According to r2SCAN, Li24RuNb7O28 (P1) (remark: the magnetic order is undecided) has a magnetization M of 0.02 μB per atom.